Calculated properties

MoTiLaSrO$_{6}$(110) surface (Pmmm) by DFT-r2SCAN (remark: perhaps lowered by a distortion) -> surface energy 1.57 J/m2